DFT results

When a free-standing (112) film of 8 cation layers cut from tetragonal (P42/nmc) ZrO2 (indexed on a 3.6 × 3.6 × 5.2 Å cell, with 1 HF taken up on each face per 37 Å² cell) is calculated with PBEsol on r2SCAN+rVV10 geometries (remark: not checked against measurements), the parent-crystal ΔE vs. bulk monoclinic (P21/c) is 78.7 meV per cation. We ran HSE06 on r2SCAN+rVV10 geometries on an unsupported (101) nanosheet comprising 6 cationic layers of orthorhombic Pca21-Hf0.5Zr0.5O2 (polar c axis, layer-by-layer Hf/Zr ordering, no adsorbates) (remark: not checked against measurements) and found that its parent-crystal ΔE vs. bulk monoclinic (P21/c) is 66.5 meV per cation and its E_vac(P+ face) − E_vac(P− face) is -0.98 eV. We ran one-shot HSE06 on r2SCAN+rVV10 orbitals and geometries on a vacuum-separated HfO2 (110) slab containing 6 cation planes and constructed from the tetragonal structure (space group P42/nmc) (lattice allowed to relax in the film plane, symmetry kept fixed, areas evaluated as cut, nothing adsorbed, axes of the 3.6 × 3.6 × 5.2 Å cell) (remark: not checked against measurements) and found that its parent-crystal ΔE vs. bulk monoclinic (P21/c) is 155.5 meV per cation.